DFT results

K5CuSb2 (R-3m), Sn substituting for Sb, under +1.2% of biaxial strain in the (0001) plane (on the ordered crystal's own axes), 1 in 8 by DFT-HSE06 -> calculated E_LUMO − E_HOMO 0.523 eV, net μ_spin per cell 1 μ_B, highest spin moment of any atom 0.236 μ_B
rock-salt CaO (Fm-3m), (001) slab, 4.8 Å thick layer by MACE-MPA-0 (machine-learned potential) -> specific surface energy 0.62 J m-2; vs experiment: CaO (Fm-3m): mean surface energy = 1.37 J/m² (296 K, surface enthalpy from heat of dissolution of powder, heat of solution calorimetry)
L11 PtCu (R-3m), neutral Pt vacancy, 32-atom cell by DFT-PBEsol -> average outward breathing displacement of the defect's nearest neighbours -0.049 Å, maximum displacement of a host atom from its unrelaxed position 0.056 Å
Hf2ZrS3Se3 (P3m1), Br substituting for S (site 3 of 3), 1 in 12 by rev-vdW-DF2 -> cell length a 3.688 Å, c 18.12 Å, doped-site bond distance d_avg, averaged over the 3 nearest neighbours 2.795 Å, atomic volume change ΔΩ/Ω0 0.696 %